DFT results

With r2SCAN ΔSCF, we obtain for an O atom (neighbours Ga at 1.81 Å (which has 4 O), In at 2.12 Å (6 O), In at 2.15 Å (6 O); 1.58 Å from the defect) at an O vacancy (charge +2; the missing O was bonded to 3 In and 1 Ga; nearest metals In at 2.0 Å, Ga at 2.2 Å, In at 2.4 Å, In at 2.8 Å and Zn at 3.5 Å) in amorphous InGaZnO4 of low density (4.75 g/cm³) (remark: not checked against measurements; a learned potential made the glass; without the cell's charged background, about 0.2 eV higher per unit of positive charge) an O 1s binding energy relative to the average for oxygen in the defect-free film of -0.29 eV.
Calculations on an O atom (bonded to 2 Hf at 2.09 to 2.72 Å and 3 Mo at 2.12 to 2.16 Å; 1.4 Å outside the electrode's outer plane) in a stack of monoclinic HfO2(010) between Mo(110) electrodes with PBEsol ΔSCF on r2SCAN geometries (remark: atoms' shifts narrowly missed their lab check; one small model of the interface; the shift's zero is unsure by a few tenths of an eV) yield an O 1s core-level shift with respect to the mean binding energy 3–5.5 Å from the metal in m-HfO₂(010) of 0.20 eV, an O 1s initial-state shift with respect to the average binding energy in monoclinic HfO₂(010) at 3–5.5 Å from the metal of 1.00 eV and an O 1s final-state shift in BE vs. the average 3–5.5 Å from the metal in m-HfO₂(010) of -0.80 eV.
With LAK ΔSCF on r2SCAN geometries, we obtain for an O atom (neighbours Ga at 1.86 Å (which has 4 O), Zn at 1.97 Å (4 O), Zn at 2.01 Å (4 O), Zn at 2.34 Å (4 O); 1.54 Å from the defect) at an O vacancy (charge +2; the missing O was bonded to 2 Ga and 2 Zn; nearest metals Zn at 1.6 Å, Zn at 2.1 Å, Ga at 2.4 Å, Ga at 2.9 Å and Zn at 3.1 Å) in amorphous Ga-Zn oxide (Ga:Zn = 1:2) (remark: not checked against measurements; a learned potential made the glass; includes a lasting rearrangement of the glass; without the cell's charged background, about 0.2 eV higher per unit of positive charge) an O 1s binding energy relative to the average for oxygen in the defect-free film of 0.64 eV.
With PBEsol ΔSCF on HSE06 geometries, we obtain for an O atom (bonded to 1 H at 0.96 Å, 2 Zn at 1.96 to 2.09 Å and 1 In at 2.22 Å; bonded to the added H; 2.9 Å into the amorphous InGaZn4O7 from the interface) at Si on Zn's site with added H (charge +3; 2.3 Å into the amorphous InGaZn4O7 from the interface) in a stack of bilayer of a-Al₂O₃ on top of a-InGaZn₄O₇ (remark: atoms' shifts narrowly missed their lab check; one small model of the interface; includes a wider rearrangement of the stack) a ΔE_B(O 1s) referenced to the average line position inside the a-InGaZn₄O₇ layer without the defect of 2.11 eV, an initial-state contribution to the O 1s core-level shift relative to the mean line position inside defect-free amorphous InGaZn₄O₇ of 1.15 eV and a ΔBE(O 1s), final-state component, w.r.t. avg. BE inside defect-free a-InGaZn₄O₇ of 0.96 eV.
With HSE06 ΔSCF on r2SCAN geometries, we obtain for P on Si's site next to a vacancy of Si in alpha-quartz SiO2 in P3221 (charge -3, atom: O with 1 P at 1.46 Å, 1.5 Å from the defect) (remark: such values missed their lab check; an unsure alignment) an O 1s core-level shift (CLS) referenced to the ideal bulk crystal of -3.65 eV.
Calculations on an O atom (bonded to 4 Al at 1.91 to 1.98 Å; 4.7 Å into the amorphous Al2O3 from the electrode's outer plane) in a stack of amorphous Al₂O₃ film between (0001)-oriented ruthenium electrodes with r2SCAN ΔSCF (remark: atoms' shifts narrowly missed their lab check; one small model of the interface; the stack has a lower, rebuilt form; the shift's zero is unsure by a few tenths of an eV) yield an oxygen 1s binding energy minus its average over the amorphous Al₂O₃ region 3 to 5.5 Å away from the metal of 0.40 eV.
With r2SCAN ΔSCF on HSE06 geometries, we obtain for an O atom (bonded to 2 Si at 1.61 to 1.64 Å with an angle of 152°; 2.0 Å from the defect's centre; 5.5 Å into the amorphous SiO2 from the interface) at a Si dangling bond (backed by three O) with added F (charge 0; 5.6 Å into the amorphous SiO2 from the interface) in a stack of nitrided SiO2 on Si(001) (remark: atoms' shifts narrowly missed their lab check; one small model of the interface) a ΔBE (O 1s, same atom, with defect minus without) of 0.35 eV.
With HSE06 ΔSCF on r2SCAN geometries, we obtain for an O atom (neighbours Zn at 1.94 Å (which has 4 O), In at 2.09 Å (5 O), In at 2.10 Å (5 O)) in amorphous indium gallium zinc oxide with an atomic ratio of In:Ga:Zn = 3:2:1 (quenched sample no. 2, free of defects) (remark: not checked against measurements; a learned potential made the glass) an O 1s binding energy relative to the average for oxygen in the defect-free film of -0.37 eV.